| formula | space group | theory | result |
|---|---|---|---|
| IrTiF₅ | P4/mmm | r2SCAN+U | volume 16.1 Å³ per atom |
| Ta₃B | Pmc2₁ | r2SCAN meta-GGA | formation energy -0.43 eV per atom |